First-principles data

[r2SCAN with semicore states] a-InGaZnO4 at a low density of 5.24 g/cm³, Zn atom (bonded to 4 O at 1.92 to 2.09 Å), no defects, quench #4 (remark: such values missed their lab check; a learned potential made the glass): ⁶⁷Zn NQCC (C_Q) = 20.9 MHz